| Compound | Symmetry | Case | Functional | Remark | Mean electron effective mass [m_e] |
|---|---|---|---|---|---|
| Al2GaN3 | Pm | uniaxial strain ∥ [010]: +1% | DFT-LDA | - | 0.28 |
| GaIn5Se6 | - | ultrathin sheet, in-plane εxx = εyy = -1.5% | DFT (PBEsol) | - | 0.18 |
| Al3GaN4 | Cm | -2.25% biaxial strain parallel to (001) | DFT (PBEsol) | - | 0.28 |
| Ba2ZrTiO6 | Pmm2 | +1.6% uniaxial strain along [100], other dimensions held | DFT (PBEsol) | - | 0.75 |
| TiHfPb2O6 | Fm-3m | uniaxial strain ∥ [110]: -1.2% | DFT (PBEsol) | doubtful | 0.76 |
| Ti2CaBaO6 | Amm2 | -1% biaxial strain parallel to (001) | DFT (PBE) | - | 0.78 |
| Mo2WS4Se2 | P3m1 | uniaxial strain ∥ [1-100]: +1.5% | GFN1-xTB (tight binding) | doubtful: it relaxed to a cell whose proportions differ from the given one's by over 8% | 0.82 |
| Si2CO6 | C222 | - | DFT (PBE) | - | 0.54 |
| trigonal K2GeF6 | - | uniaxial strain ∥ [0001]: +0.75% | DFT (PBEsol) | - | 0.67 |
| Sc2GeHfO6 | R-3 | at 3 GPa | rSCAN | - | 1.29 |
| Al3Y2BN6 | P3m1 | - | revPBE | - | 0.35 |
| ZrSSe | - | sheet, +0.8% biaxial strain in its plane | GLLB-SC | - | 0.48 |